Computed values

Formula, Symmetry, Case, Functional, Result
Al3PAs2, P3m1, "+2.4% biaxial strain in the (0001) plane, other dimensions held", DFT-PBEsol, strain energy 14.06 meV atom⁻¹; mean biaxial stress (tension positive) 4.099 GPa
β-Li2TiO3, C2/c, "+2% biaxial strain in the (100) plane, other dimensions held", PET-MAD-S 1.6 (machine-learned potential), strain energy 5.445 meV atom⁻¹; mean biaxial stress (tension positive) 4.716 GPa
Ni₈In₃Bi intermetallic, P6̄m2, -, MACE-MPA-0 (machine-learned potential), formation energy 0.03 eV per atom
TiSi4C5, R3m, at 6 GPa, SevenNet-l3i5+D3(BJ) (machine-learned potential), atomic volume 10.4 Å^3/atom